DFT results

Within GGA-PBEsol, neutral O_i in ordered Ge0.5Si0.5C (P63mc) (calculated in a cell of 32 atoms) is found to have a largest displacement of a host atom of 0.395 Å.
Within PBE+D3(BJ), a sheet of Bi2BrICl4 (remark: doubtful) is found to have an electron affinity of 4.19 eV.
Within GGA-PBE, neutral V_Ge (site 2 of 3) in ordered Ge0.375Si0.625 (Cm) (calculated in a cell of 32 atoms) is found to have a calculated HOMO-LUMO gap of 0.000 eV.
The (11-20) surface plane of TaYC2 (R-3m) (film thickness 6.5 Å) was studied in LDA, where its mean distance to the closest neighbouring atom equals 2.127 Å, its slab thickness between the outermost nuclei equals 5.108 Å and its minimum distance between any two atoms equals 2.023 Å.